compound  space group  method  enthalpy of formation [eV per atom]  measured
MgCrO₄ (magnesium chromate)  Cmcm, No. 63  r2SCAN+rVV10  -2.3  MgCrO4 (phase not stated): formation enthalpy -321.1 kcal/mol, or -2.321 eV/atom (298 K)
Sr₁₆BiSc₁₅O₄₀  Cm, No. 8  DFT (r2SCAN)  -3.3  -
MgHg₄Te₅  I4̄m2, No. 119  hybrid DFT (HSE06)  -0.4  -
HfPtAl  P6̄2c, No. 190  DFT (r2SCAN)  -1.1  -
VFeCo4Ga2  R-3m  DFT (r2SCAN)  -0.3  -
MgFeGaO₄  Imma, No. 74  r2SCAN+U  -2.3  -
HfNi₄Au  F4̄3m, No. 216  DFT (PBEsol)  -0.5  -
ZnBeS₂  R3m, No. 160  DFT (r2SCAN)  -1.1  -